First-principles data

Calculations on the dissociation of adsorbed SiCl3CH3 into adsorbed SiCl2CH3 and Cl on the Ni/Si-terminated NiSi(111) surface with optB88-vdW//rev-vdW-DF2 (remark: the same calculation in rev-vdW-DF2 missed its lab check) yield an intrinsic activation energy of the surface step, from the adsorbed reactant of 0.64 eV and a saddle-point energy with respect to the gaseous reactant of 0.08 eV. With r2SCAN meta-GGA, we obtain for O-vacancy defect near the interface of an amorphous HfO2 film on amorphous In3GaZn2O8 (2.0 Å into the amorphous HfO2 from interface 1, at a site bonded to 2 Hf + 1 Zn, Fermi level at the VBM of amorphous In3GaZn2O8, against O2 molecules) (remark: one site in one model; not converged with the cell's size; not checked against measurements) a formation energy (q = 0) of 5.01 eV. Calculations on the reaction O-H* + SiCl4 → O-SiCl3* + HCl (first ligand exchange) on (0001)-oriented α-Al2O3 with a hydroxylated surface, 15.3 bridge-bonded OH per nm² (1.37 nm² cell) with r2SCAN+rVV10 yield a Si–O distance for the bond formed in the reaction, in the product of 1.58 Å. With DFT (PBEsol), we obtain for perovskite-type CaZrO3 ((111) film at +2% biaxial strain, space group P21/c) (remark: not checked against measurements) a deformation energy vs. the unstressed lattice of 32.5 meV per formula unit and an average in-plane normal stress (positive in tension) of 4.0 GPa. With r2SCAN meta-GGA, we obtain for F on O's site in amorphous In2O3 (at an O site originally bonded to In at 2.06 Å, In at 2.13 Å, In at 2.21 Å, In at 2.44 Å, Fermi level at the conduction band minimum, against ½F2 and ½O2) (remark: a learned potential made the glass; not checked against measurements; one site in one model) a defect formation energy, q = +1 of -1.43 eV. Calculations on an In atom (bonded to 5 O; to 4 O without the defect; 3.53 Å from the defect) at an O vacancy holding one H (charge +1; as H on metal; the missing O was bonded to 3 In and 1 Zn; nearest metals Zn at 1.9 Å, In at 2.2 Å, In at 2.4 Å, In at 2.6 Å and In at 3.5 Å) in amorphous In-Ga-Zn oxide (In:Ga:Zn = 2:1:1) with r2SCAN meta-GGA (remark: not checked against measurements; a learned potential made the glass; without the cell's charged background, about 0.2 eV higher per unit of positive charge; with the core hole its sign may differ) yield an initial-state contribution to the In 1s binding energy shift from the average over In atoms in the defect-free film of 0.05 eV and a defect-induced initial-state shift in the In 1s binding energy of the same atom of 0.13 eV. With harmonic transition-state theory on rev-vdW-DF2, we obtain for the reaction C2* → 2 C* on Si-terminated MnP-type RhSi(011) (axes b < a < c) (remark: this method missed its lab check on barriers; the surface itself rearranges) a log10 k_fwd (s⁻¹) at 200 °C of -14.6, a log10 k_fwd (s⁻¹) at 300 °C of -9.8, a log10 k_fwd (s⁻¹) at 400 °C of -6.4 and a log10 of the reverse rate constant in s⁻¹ at 300 °C, per site at unit coverages of 1.7. With DD-RSH-CAM, we obtain for H replacing O in tetragonal TiBaO3 (on the 1b site with 2 Ti neighbours at a mean 2.05 Å) (remark: the perfect host is probably unstable at 0 K; a further charge may be stable; this method missed its lab check) a highest stable charge state of 1 e and a minimum stable charge q_min of 0.00 e. With PBEsol with spin-orbit coupling, we obtain for monolayer GeS (SnS type) (at +2% strain along the zigzag axis with the other axis held, relaxed from a polar start) (remark: not checked against measurements) a valence band maximum relative to the vacuum above (at 0.75 of the way from Γ to X) of -4.785 eV and a conduction band minimum relative to the vacuum above (at 0.80 of the way from Γ to X) of -3.342 eV. With CCSD(T)//ωB97X-D3(BJ), we obtain for the dissociative attachment process e + MoClBr2 → Cl + MoBr2⁻ in the gas phase (remark: not checked against measurements) a thermochemical threshold Eth(0 K) of 1.21 eV. Calculations on the gas-phase dissociative ionization e⁻ + SiMe(NH2)3 → SiMe(NH2)2 + NH2⁺ + 2 e⁻ with PBE0-D3(BJ)//ωB97X-D3(BJ) (remark: not checked against measurements) yield a thermochemical threshold Eth(0 K) of 15.66 eV. With r2SCAN ΔSCF, we obtain for Pt on Si's site in beta-Si3N4 (P63/m) (charge 0, atom: N with 2 Si at 1.70 to 1.71 Å and 1 Pt at 1.88 Å, 1.9 Å from the defect) (remark: such values missed their lab check) a N 1s BE shift referenced to the same crystallographic site in the pristine host of -0.19 eV, a N 1s core-level binding energy shift relative to the average over N sites in the perfect crystal of -0.49 eV, a N 1s initial-state CLS vs. the equivalent site in defect-free bulk of 0.85 eV and a final-state relaxation contribution to the N 1s BE shift from the perfect-lattice value at the same site of -1.04 eV. With HSE06 on r2SCAN geometries, we obtain for an O atom (bonded to 1 In, 2 Ga and 1 Zn; 3.51 Å from the defect) at interstitial H (charge -1; as H on metal; nearest metals In at 1.8 Å, Zn at 2.0 Å, Zn at 2.5 Å, Ga at 3.2 Å and Zn at 3.2 Å) in amorphous InGaZnO4 (cooled at 270 K/ps) (remark: such values missed their lab check; a learned potential made the glass; usually not the lowest form at this charge; includes a lasting rearrangement of the glass) a C_Q (e²qQ/h) of ¹⁷O of 2.95 MHz. Calculations on the etch step (*O)(*Si)(*SiH)SiH + H(g) → (*Si)(*SiH)SiH2 + *O• (H• breaking the Si-O back bond, from the Si side; O inserted in one of its back bonds) on (2×1)-reconstructed Si(100) surface with each dimer atom capped by a single H (1.18 nm² cell) with r2SCAN+rVV10 (remark: other bonds change too) yield a zero-point energy correction to the reaction energy relative to the separated reactants of 0.13 eV. With DFT (PBEsol), we obtain for a single Mo adatom on Ta(110) under 3% of biaxial compression (remark: the same calculation in r2SCAN+rVV10 missed its lab check on metal adatoms) an adsorption energy referenced to the isolated gas-phase atom (negative if bound) of -5.760 eV. Calculations on an O atom (bonded to 3 In; 3.87 Å from the defect) at interstitial H (charge +1; as a hydroxyl; nearest metals Ga at 2.3 Å, Zn at 2.4 Å, Ga at 2.7 Å, Zn at 2.9 Å and Ga at 3.6 Å) in amorphous In-Ga-Zn oxide (In:Ga:Zn = 1:1:2) with r2SCAN meta-GGA (remark: such values missed their lab check; a learned potential made the glass) yield a C_Q (e²qQ/h) of ¹⁷O of 5.15 MHz and an asymmetry parameter η of the electric field gradient tensor of 0.57. With PBEsol + transition-state theory with r2SCAN vibrations, we obtain for Al3Ru2 (I4/mmm, No. 139) (0.2 at.% excess Al) (remark: the same calculation in r2SCAN missed its lab check on diffusion in compounds; uses lower magnetic states in which it wasn't relaxed; a lower path may exist) a diffusion activation energy Q of Al in the c direction at 300 °C (net atomic transport, not tracer) of 3.66 eV, a log10 of the mass-transport (non-tracer) diffusion coefficient of Al along the c axis in cm²/s at 100 °C of -53.3, a log10 of the mass-transport (non-tracer) diffusion coefficient of Al along the c axis in cm²/s at 300 °C of -36.1 and a log10 of the mass-transport (non-tracer) diffusion coefficient of Al along the c axis in cm²/s at 400 °C of -31.3. With PBEsol ΔSCF on r2SCAN geometries, we obtain for substitutional N neighboring substitutional As in Ge (at the measured lattice, charge 0, atom: Ge with 1 N at 1.94 Å and 3 Ge at 2.45 to 2.53 Å, 1.9 Å from the defect) (remark: such values missed their lab check; one k-point can split like atoms by about 0.3 eV) a Ge 2p core-level shift (CLS) referenced to the ideal bulk crystal of 0.39 eV. Calculations on surface-bound SiHCl2 on silicon-terminated Mo3Si(110) with optB88-vdW//rev-vdW-DF2 (remark: the same calculation in rev-vdW-DF2 missed its lab check) yield a formation energy E_f with respect to gaseous HCl, SiH4 and H2 of -2.84 eV. Calculations on the gas-phase reaction SeHEt → SeH2 + C2H4 with PBE0-D3(BJ) (remark: not checked against measurements) yield a ΔH_298K for the reaction of 101.6 kJ mol⁻¹ and a ΔrS(298 K, 1 bar) of 134 J/(mol K). With transition-state theory with Eckart tunneling on r2SCAN-D4//ωB97X-D3(BJ), we obtain for the gas-phase abstraction Ir(acac)(cod) + H → Ir(CH3C(O)CHC(CH2)O)(cod) + H2 (acac: acetylacetonate, cod: 1,5-cyclooctadiene) (remark: not checked against measurements) a log10 of the bimolecular rate constant in cm³/(molecule·s) at 100 °C (high-pressure limit) of -10.9, a log10 of the bimolecular rate constant in cm³/(molecule·s) at 200 °C (high-pressure limit) of -10.8, a log10 of the bimolecular rate constant in cm³/(molecule·s) at 300 °C (high-pressure limit) of -10.7 and a log10 of the bimolecular rate constant in cm³/(molecule·s) at 400 °C (high-pressure limit) of -10.7. Calculations on the reaction NH2* + H* → NH3(g) (recombinative desorption) at two neighbouring top atoms (Ga-NH2 and Ga-H) on otherwise H-terminated GaN(0001) under −3.0% in-plane strain (H on three top atoms in four, 0.99 nm² cell) with r2SCAN+rVV10 (remark: the surface rearranged as it relaxed) yield a zero-point energy difference between transition state and initial state of -0.09 eV and a ΔE_ZPE of the reaction, with the products at infinite separation of -0.04 eV. Calculations on Ag replacing C in Ta2C (P-3m1, No. 164) (rich limits set by the pure elements or spontaneous vacancies, ignoring other compounds) with optB86b-vdW on r2SCAN geometries (remark: not checked against measurements) yield an E_sol(Ag), Ta-rich, μ_Ag = E_bulk(Ag) of 6.72 eV and an E_sol(Ag), C-rich, μ_Ag = E_bulk(Ag) of 8.71 eV. With rev-vdW-DF2, we obtain for SiH2N(CH3)2(ads) → SiHN(CH3)2(ads) + H(ads) on Si-terminated C54-phase TiSi2(111) (remark: not checked against measurements) a reaction energy for separately adsorbed reactants and products of 0.18 eV.